Computed values

[HSE06] La₂Al₂Pb₃Ge (space group P3m1, #156): atomic volume = 28.4 Å3/atom
[PBEsol] ZrVCu₂Pb₄ (space group P4mm, #99): atomic volume = 20.6 Å3/atom
[rVV10] Nb4WSe10 (space group R3m), -1.5% biaxial strain in the (0001) plane: atomic volume = 22.0 Å3/atom
[PBEsol] CoNiSi₂ (space group Pmc2₁, #26), +1% biaxial strain in the (001) plane: atomic volume = 11.7 Å3/atom
[rev-vdW-DF2] ordered PdTe₀.₅Se₁.₅ (space group Pc, #7), +1.5% biaxial strain in the (010) plane: atomic volume = 21.5 Å3/atom
[BEEF-vdW] TaRuCo₂ (space group P4/mmm, #123), -1.2% uniaxial strain along [100]: atomic volume = 13.1 Å3/atom
[HSE06] Sc₂Ir₃Sn₂ (space group R3m, #160): atomic volume = 18.2 Å3/atom
[PBEsol] Ge₅Si₄C (space group Imm2, #44), -1.5% biaxial strain in the (001) plane: atomic volume = 18.8 Å3/atom